DFT results

Compound & Symmetry & System & Theory & Remark & Substitutional energy [eV] \\
\hline
AgCuGa4 & P4/mmm & Mg substituting for Ag, 1 in 4 & DFT (LDA) & doubtful: it includes the strain energy of another functional's geometry & 0.47 \\